Computed values

anatase (TiO$_2$), substitutional N impurity at the O site ($\mathrm{N_{O}}$), μ$_{tot}$(q = +4) = 1 μB, μ$_{tot}$(q = +3) = 2 μB, q = +4 in a metastable atomic configuration | HSE06 hybrid DFT (remark: it has rearranged away from the named sites; one charge is never the lowest (negative U); the carrier changes its orbital on the way; one vibration describes it poorly; from an extrapolated curve; such barriers missed their lab check, and real ones can be far lower) | classical capture barrier from the configuration-coordinate curves (electron capture at charge +4): 0.88 eV | Marcus capture barrier (electron capture at charge +4): 0.26 eV
an As vacancy near the interface of pseudomorphic In0.5Ga0.5P on GaAs(001), 4.9 Å into the GaAs from interface 1, at a site bonded to 4 Ga | HSE06 hybrid DFT (remark: one site in one model; a metastable level; this method missed its lab check) | vertical level above valence band of GaAs (charge +1 to 0): 1.17 eV | relaxation energy after the vertical transition (charge +1 to 0): 0.41 eV | vertical level above valence band of GaAs (charge 0 to +1): 0.36 eV | relaxation energy after the vertical transition (charge 0 to +1): 0.39 eV | mass-weighted displacement ΔQ between the charge states (+1/0): 6.3 amu^½ Å
gaseous MoCl2(CO)2, name: dicarbonyldichloromolybdenum | binary-encounter-Bethe (BEB) theory on G0W0 levels//ωB97X-D3(BJ) (remark: not checked against measurements) | total electron-impact ionization cross section at 10 eV: 0.228 Å² | total electron-impact ionization cross section at 12 eV: 0.780 Å² | total electron-impact ionization cross section at 15 eV: 2.86 Å² | total electron-impact ionization cross section at 20 eV: 6.69 Å² | total electron-impact ionization cross section at 30 eV: 12.3 Å² | total electron-impact ionization cross section at 50 eV: 16.8 Å²
amorphous Ga-Zn oxide (Ga:Zn = 1:2), O atom (bonded to 4 Zn; 3.81 Å from the defect) at interstitial H (charge +1; as a hydroxyl; nearest metals Zn at 2.3 Å, Zn at 2.5 Å, Ga at 2.6 Å, Zn at 2.8 Å and Zn at 2.9 Å) | LAK on r2SCAN geometries (remark: such values missed their lab check; a learned potential made the glass) | quadrupole coupling C_Q of ¹⁷O: 3.60 MHz
five-coordinate site of α-AlF$_3$(01-12), reaction Al* + 3 F* + 3 CH3SH(g) → Al vacancy + Al(SCH3)3(g) + 3 HF(g) at a top Al atom (originally bonded to 5 F), 1.92 nm² surface cell | rev-vdW-DF2//r2SCAN+rVV10 (remark: r2SCAN+rVV10 missed its lab check on which materials etch) | overall reaction energy per atom removed: 6.97 eV
niobium nitride (NbN) in No. 187, Be diffusion via vacancies, N-site substitutional–vacancy pair, vacancy also on the N site | r2SCAN meta-GGA (remark: this method missed its lab check) | activation energy of diffusion at a fixed vacancy concentration: 2.85 eV
YAG (Y$_3$Al$_5$O$_{12}$), substitutional Ag impurity at the Y site ($\mathrm{Ag_{Y}}$) | DD-RSH-CAM | distance from the Ag atom to its nearest neighbour, O (charge -1): 2.18 Å | displacement of the Ag atom from the lattice site (charge -1): 0.18 Å | distance from the Ag atom to its nearest neighbour, O (charge -2): 2.45 Å | displacement of the Ag atom from the lattice site (charge -2): 0.00 Å
Ru on one top-plane Si site of the Si-terminated C49-TiSi$_2$(021) surface, a < c < b, Ru relaxes to an off-lattice position | BEEF-vdW on rescaled rev-vdW-DF2 geometries (remark: the same calculation in rev-vdW-DF2 missed its lab check on pure metals; the real surface would probably be partly covered by its own adatoms) | substitution energy (Ru taken from solid Ru, Si returned to solid Si): 0.98 eV | segregation energy (from the like site 5.4 Å deep, negative if this site is favored): -0.18 eV
monoclinic ZrO$_2$ in No. 14, Al–Hf complex ($\mathrm{Al_{Zr}}$–$\mathrm{Hf_{Zr}}$), charge 0, spin 1/2, about C1 symmetry, nucleus: O with 3 Zr at 2.05 to 2.20 Å, 2.76 Å from the atom with the most spin | DD-PBE0 on HSE06 geometries (remark: a lower, rearranged state exists; the sign means little, as η is near 1) | quadrupole coupling eQVzz/h of ¹⁷O: 1.05 MHz
gaseous LaCl2(OtBu), name: (tert-butoxo)dichlorolanthanum | ωB97X-D3(BJ) | zero-point energy: 3.470 eV
amorphous indium gallium zinc oxide with an atomic ratio of In:Ga:Zn = 2:3:1, Ga atom (bonded to 4 O; 3.90 Å from the defect) at interstitial H (charge +1; as a hydroxyl; nearest metals Ga at 2.4 Å, Ga at 2.5 Å, In at 2.7 Å, Ga at 2.9 Å and Ga at 3.0 Å) | r2SCAN meta-GGA (remark: such values missed their lab check; a learned potential made the glass) | quadrupole coupling C_Q of ⁷¹Ga: 17.0 MHz | field-gradient asymmetry η: 0.74
isolated S atom on unsupported graphene containing an SW(55-77) defect, at the penetration transition state | r2SCAN+rVV10 (remark: bonds of the sheet break open; the atom heals the defect) | net spin moment: 0.00 μB | size of the largest atomic moment that opposes the main one (in its PAW sphere): 0.43 μB | size of the largest atomic moment (in its PAW sphere): 0.51 μB
a-In-Zn-O (cation ratio In:Zn = 2:1), O atom (bonded to 3 In; 3.81 Å from the defect) at an O vacancy (charge +2; the missing O was bonded to 2 In and 1 Zn; nearest metals In at 2.1 Å, Zn at 2.4 Å, In at 3.0 Å, Zn at 3.0 Å and In at 3.2 Å) | r2SCAN meta-GGA (remark: not checked against measurements; a learned potential made the glass; includes a lasting rearrangement of the glass; without the cell's charged background, about 0.2 eV higher per unit of positive charge; with the core hole its sign may differ) | initial-state O 1s binding-energy shift (relative to its element's mean in the defect-free film): 0.17 eV | initial-state O 1s binding-energy shift (relative to the same atom without the defect): 0.32 eV
(0001) face of beta-Si$_3$N$_4$ bearing 6.0 chlorine atoms and 6.0 NH groups per square nanometer, etch step (*N)2(*NH)SiCl + HF(g) + H2O(g) → (*N)2(*NH)SiF + HCl(g) + H2O(g) (HF replacing Cl, with H2O as the proton's relay), 1.50 nm² surface cell | RPBE//r2SCAN+rVV10 (remark: not checked against measurements) | co-adsorption energy of both molecules before reaction (negative if bound): 0.05 eV | reaction energy (from the separated reactants to the separated products): -0.74 eV | reaction energy (from the separated reactants to the adsorbed products, before desorption): -0.77 eV | desorption energy of both gaseous products: 0.03 eV
a-In-Zn-O (cation ratio In:Zn = 5:1), O atom (bonded to 3 In; 2.88 Å from the defect) at interstitial H (charge +1; as a hydroxyl; nearest metals Zn at 2.4 Å, In at 2.7 Å, In at 2.8 Å, In at 3.0 Å and In at 3.5 Å) | HSE06 on r2SCAN geometries (remark: such values missed their lab check; a learned potential made the glass; the sign means little, as η is near 1) | quadrupole coupling C_Q of ¹⁷O: 5.52 MHz
H at an interstitial site in amorphous In-Sn-Zn oxide (In:Sn:Zn = 4:1:1 at. ratio), S4 (150-atom structural model) | HSE06 hybrid DFT (remark: a learned potential made the glass; not checked against measurements; the RPA puts such levels lower in energy; the trap may ionise in a larger cell) | transition level below conduction band (+1/-1, between each charge's most stable site): -0.98 eV
O interstitial near the SiO$_2$/4H-SiC(11-20) interface, in a-SiO$_2$, 1.7 Å from interface 1, nearest neighbours 1 O + 1 Si (q = 0) and 2 Si (q = -2) | HISS (remark: one site in one model; its rebonding leaves an atom further out short of a bond; its depth differs with its charge; the same calculation in HSE06 missed its lab check) | effective correlation energy U (charge -1): 1.56 eV
zinc blende Si$_{0.5}$Ge$_{0.5}$, B–vacancy complex ($\mathrm{B_{Ge}}$–$\mathrm{V_{Ge}}$), ordered alloy, total magnetic moment 1 μB for q = 0 and 0 μB for q = -1 | HISS (remark: the same atoms are lower as another defect; the spin is unsure; a lower electronic state was found; such values missed their lab check) | vertical emission energy if radiative (electron capture at charge 0): 0.34 eV | vertical photoionization energy (electron release from charge -1): 0.96 eV | vertical emission energy if radiative (hole capture at charge -1): 0.40 eV | vertical photoionization energy (hole release from charge 0): 1.01 eV
amorphous indium gallium zinc oxide with an atomic ratio of In:Ga:Zn = 10:1:1, O atom (bonded to 3 In and 1 Zn; 3.07 Å from the defect) at an O vacancy with one H 2.5 Å away (charge -1; as H on metal; the missing O was bonded to 3 In and 1 Ga; the metals nearest to the vacant site are Ga at 1.6 Å, In at 2.1 Å, In at 2.2 Å, In at 2.4 Å and In at 3.6 Å) | LAK on r2SCAN geometries (remark: such values missed their lab check; a learned potential made the glass; the structure isn't a minimum in HSE06; metals trap two of the electrons, and in HSE06 such forms are almost never as stable as charge +1) | quadrupole coupling C_Q of ¹⁷O: 3.15 MHz
gaseous Hf(OSiH2OSiH2OSiH2OSiH2(cyclo[CHCHCHCHCH]))(CH3)2Cp | ωB97X-D3(BJ) | dipole moment: 1.87 D
monoclinic HfO$_2$, In–Lu complex ($\mathrm{In_{Hf}}$–$\mathrm{Lu_{Hf}}$), net magnetization 0 μB (q = 0), 1 μB (q = -1) | HSE06 hybrid DFT (remark: one charge is never the lowest (negative U)) | transition level above valence band (0/-1): 1.69 eV | transition level below conduction band (0/-1): 4.03 eV
individual H atom on the (0001) surface of Os | transition-state theory on RPBE with r2SCAN+rVV10's prefactor (remark: the same calculation in r2SCAN+rVV10 missed its lab check on barriers) | rate per path of hopping in the easiest direction (25 °C): 3.4e+11 s⁻¹ | rate per path of hopping in the easiest direction (100 °C): 7.2e+11 s⁻¹
TaSi2 in P6222, interstitial H, most stable site, H next to 2 Si and 2 Ta, H taken from H2 gas | r2SCAN meta-GGA (remark: not checked against measurements) | solution energy (without zero-point energy): 1.01 eV | solution energy (with zero-point energy): 1.07 eV
a-In-Ga-O (cation ratio In:Ga = 2:1), In atom (bonded to 5 O; 2.74 Å from the defect) at interstitial H (charge -1; as a hydroxyl; nearest metals In at 2.1 Å, In at 2.4 Å, In at 2.4 Å, In at 2.7 Å and In at 2.8 Å) | HSE06 on r2SCAN geometries (remark: such values missed their lab check, which had only other elements; a learned potential made the glass; the structure isn't a minimum in HSE06; it may ionize in a larger cell; metals trap two of the electrons, and in HSE06 such forms are almost never as stable as charge +1) | quadrupole coupling C_Q of ¹¹⁵In: 94 MHz
the reaction NH3* → NH2* + H* on Rh(211) precovered with 5.6 Cl per nm², 1.07 nm² cell | rev-vdW-DF2 (remark: this method missed its lab check on clean surfaces' barriers; the barrier may be too high, as the path starts above the reactants' lowest state; the layer rearranges into a higher form than its reference, and a lower one may exist; any barrier to entering the layer is left out) | energy of the transition state relative to the gas-phase reactant: 0.23 eV
the reaction Si3H8* → SiH3SiHSiH3* + H* on Sc/Si-terminated ScSi(010) (axes c < a < b) | optB88-vdW//rev-vdW-DF2 (remark: not checked against measurements) | reaction energy (each species adsorbed separately): -0.24 eV
amorphous Si$_2$N$_2$O terminated with 1.7 NH$_2$, 3.4 OH and 3.4 NH groups per nm², etch step (*N)(*O)2Si(NH2) + HCl(g) → (*N)(*O)2SiCl + NH3(g) (HCl replacing NH2), at the Si atom initially bonded to two O (1.63, 1.64 Å) and two N (1.71, 1.72 Å), 1.71 Å bond cleaved, 1.18 nm² surface cell | r2SCAN+rVV10 (remark: not checked against measurements; a proton is already shared or passed in the adsorbed state; one patch of a glass that a learned potential made; one site of one small amorphous model; the surface is metastable, as it has a lower form) | adsorption energy before reaction (negative if bound): -0.83 eV
dissociative electron ionisation of isolated SnCl$_4$(NH$_3$) (products: SnCl$_4$, NH$_3$⁺, 2 e⁻) | CCSD(T)//ωB97X-D3(BJ) (remark: not checked against measurements) | thermochemical threshold energy at 0 K: 10.73 eV
HfO$_2$ on Si(001) with a nitrided SiO$_2$ interfacial layer, O atom (bonded to 2 Si at 1.64 to 1.65 Å with an angle of 142°; 2.0 Å from the defect's centre; at the Si/SiO2 interface at the channel's upper face) at a Si dangling bond (backed by two Si and one O) with added F (charge 0; 0.2 Å into the amorphous SiO2 from the Si/SiO2 interface at the channel's upper face) in a stack | HSE06 ΔSCF (remark: atoms' shifts narrowly missed their lab check; one small model of the interface) | core-level O 1s binding-energy shift (relative to the mean line inside the amorphous SiO2 on the channel's upper face without the defect): -0.68 eV
amorphous In$_2$O$_3$, O atom (bonded to 3 In; to 4 In without the defect; 3.37 Å from the defect) at an O vacancy (charge 0; the missing O was bonded to 4 In; nearest metals In at 2.0 Å, In at 2.2 Å, In at 2.5 Å, In at 2.5 Å and In at 3.4 Å) | r2SCAN meta-GGA (remark: not checked against measurements; a learned potential made the glass; it may ionize in a larger cell; with the core hole its sign may differ) | initial-state O 1s binding-energy shift (relative to its element's mean in the defect-free film): 0.22 eV | initial-state O 1s binding-energy shift (relative to the same atom without the defect): 0.25 eV
thermal ALD of Pt on Pt(111) from PtF6, then H2, doses: 10 Pa for 2 s then 100 Pa for 10 s, with 5 s purges | a mean-field microkinetic model on r2SCAN+rVV10//rev-vdW-DF2 (worse than guessing on published processes) (remark: this model missed its lab check; near this end, the outcome rests on a by-product's vapour pressure, which is very unsure) | highest temperature of the ALD window (scanned from 50 to 400 °C): 225 °C
the gas-phase ligand exchange Rh(C2H4)2(acac) + SiH3N(CH3)2 → Rh(N(CH3)2)(C2H4)2 + SiH3OC(CH3)(CHC(CH3)(O)), acac: acetylacetonate | transition-state theory with Eckart tunneling on r2SCAN-D4//ωB97X-D3(BJ) (remark: not checked against measurements; in ωB97M-V at 300 °C it's limited by the products' separation, so only an upper bound) | log10 of the rate constant in cm³ molecule⁻¹ s⁻¹ (100 °C, high-pressure limit): -29.9 | log10 of the rate constant in cm³ molecule⁻¹ s⁻¹ (200 °C, high-pressure limit): -25.3 | log10 of the rate constant in cm³ molecule⁻¹ s⁻¹ (300 °C, high-pressure limit): -23.0 | log10 of the rate constant in cm³ molecule⁻¹ s⁻¹ (400 °C, high-pressure limit): -22.0